Calculated properties

zircon-type HfSiO4, silicon-silicon pair (Si_Hf–Si_Hf), lowest-energy structure taken separately for each charge by HSE06 hybrid DFT (remark: the supercell may bias an open shell's anisotropy; not checked against measurements) → change in formation energy at a hydrostatic volume change of -1.5% (charge +1, Fermi level at the valence band top) 206 meV, change in formation energy at a hydrostatic volume change of +1.5% (charge +1, Fermi level at the valence band top) -250 meV, change in formation energy at -2% biaxial strain in the (001) plane (charge +1, Fermi level at the valence band top) 48 meV, change in formation energy at +2% biaxial strain in the (001) plane (charge +1, Fermi level at the valence band top) -370 meV, change in formation energy at -1% strain under uniaxial stress along [100] in the most favourable orientation (charge +1, Fermi level at the valence band top) 25 meV, change in formation energy at +1% strain under uniaxial stress along [100] in the most favourable orientation (charge +1, Fermi level at the valence band top) -83 meV
GaN, manganese-hydrogen pair (Mn_Ga–H_i), charge +1, spin 2, about Cs symmetry, nucleus: Ga with 4 N at 1.91 to 1.99 Å and 1 Mn at 2.72 Å, 2.72 Å from the atom with the most spin, mean of 2 alike by r2SCAN on HSE06 geometries → quadrupole coupling eQVzz/h of ⁶⁹Ga -20.1 MHz, net spin on the atom (in its Voronoi cell) 0.006 electrons
Gd-substituted polar orthorhombic Hf0.75Zr0.25O2 with Gd on 6.25% of cation sites and 1.56% of the O sites vacant to compensate it, stress-free, one SQS (Hf23Zr7Gd2O63), homogeneous switching, polar layers become spacers and spacers become polar by DFT (PBEsol) (remark: not checked against measurements) → switching barrier 54.4 meV per formula unit, energy of the reversed state relative to the start, with the dopants left in place 19.4 meV per formula unit, spontaneous polarization (half the charge switched along c) 48.9 μC/cm²
Si(100)-(2×1), with one H on each dimer atom, one impact of a neutral 25 eV H atom, incident along the normal, on a line that passes 1.92 Å from Si 1.2 Å below the top and 0.14 Å from Si 2.5 Å below the top, slab at 0 K, depths below the host's highest atom, negative above it by r2SCAN molecular dynamics (remark: the pseudopotentials make the closest collision's repulsion too low; one trajectory, not a mean) → gain in potential energy (at 0.1 fs) -0.05 eV, gain in potential energy (at 1 fs) -0.08 eV, gain in potential energy (at 1.9 fs) -0.14 eV, gain in potential energy (at 2.9 fs) -0.23 eV, gain in potential energy (at 3.8 fs) -0.38 eV, gain in potential energy (at 4.7 fs) -0.41 eV